Simulation summary

Crystal & Symmetry & Case & Method & Remark & Result \\
\hline
LuYSi$_{2}$O$_{7}$ & C2 & - & PBE & - & hole effective mass m$_{h}$* harmonically averaged over directions 2.646 mₑ \\
Mo$_{3}$WZrHf & R3m & +3% (0001) biaxial strain, out-of-plane dimension fixed & r2SCAN & - & electronic DOS in a window of about ±0.2 eV centered on the Fermi energy 0.483 states/eV per atom \\
GeSiO$_{4}$ & I-4 & -1% uniaxial deformation along [100] & PBE & - & c 7.540 Å; ρ$_{calc}$ 2.887 g/cm3; mean distance to the closest neighbouring atom 1.656 Å; shortest Ge–X distance (X in the first shell) 1.755 Å; longest Ge–neighbour distance in the first coordination sphere 1.756 Å; mean ε$_{trans}$ 0.052 % \\
Al$_{5}$GaN$_{3}$As$_{3}$ & P3m1 & - & PBEsol & - & formation energy -0.52 eV atom⁻¹ \\
half-Heusler MgCuSb & F-43m & - & r2SCAN & - & electronic DOS in a window of about ±0.2 eV centered on the Fermi energy 0.096 states/eV per atom \\
GaAl2Sb3 & P3m1 & +2.4% uniaxial strain along [0001] & PET-OMAD-S (machine-learned potential) & - & total energy per atom referenced to zero strain 4.484 meV/atom; uniaxial stress (tension positive) 2.082 GPa \\
AlGaSb$_{2}$ & R3m & - & LDA & without LO-TO splitting & highest phonon wavenumber at q = 0 (without LO–TO splitting) 325 cm-1 \\
Zn$_{4}$LaLiGe$_{4}$ & P4mm & -3% uniaxial deformation along [110] & PBEsol & - & electronic DOS in a window of about ±0.2 eV centered on the Fermi energy 0.185 states/eV per atom; total energy per atom referenced to zero strain 3.652 meV/atom; uniaxial stress (tension positive) -2.515 GPa \\
CsGeCl$_{3}$ (cesium germanium trichloride) & R3m & - & LDA & - & elastic modulus C$_{33}$ 31.91 GPa; elastic modulus C$_{44}$ 19.14 GPa; isotropic Poisson ratio (VRH) 0.212; polycrystalline longitudinal sound velocity 3.319 km/s; speed of sound (shear waves, polycrystal) 2.007 km/s; Debye temperature Θ$_{D}$ from the average sound velocity 219.2 K \\
InAlBi2 & R-3m & - & PBE & - & calculated energy gap 0.00 eV \\
Al$_{3}$Ag & Pm-3m & - & EAM (force field) & - & polycrystalline longitudinal sound velocity 5.319 km/s; speed of sound (shear waves, polycrystal) 2.420 km/s; Debye temperature Θ$_{D}$ from the average sound velocity 317.8 K \\
MoVSSeTe$_{2}$ & P3m1 & - & WC & - & net magnetization 0.12 μB/atom \\
In$_{7}$N$_{2}$P$_{3}$As$_{2}$ & Cm & - & MACE-MPA-0+D3(BJ) (machine-learned potential) & - & G$_{VRH}$ 26.67 GPa; E$_{Hill}$ 71.46 GPa \\
Al$_{8}$Te$_{3}$Se$_{3}$S$_{2}$ & Pm & - & rSCAN & - & effective mass of electrons 0.57 mₑ \\
PtTaMn$_{6}$N$_{2}$ & P4/mmm & - & PET-OMat-S (machine-learned potential) & - & wavenumber of the lowest-lying optical phonon at the Brillouin zone centre (negative if imaginary) 85.70 cm-1 \\
ZnMgSi$_{2}$O$_{6}$ & R3 & - & HSE03 & - & calculated energy gap 5.96 eV \\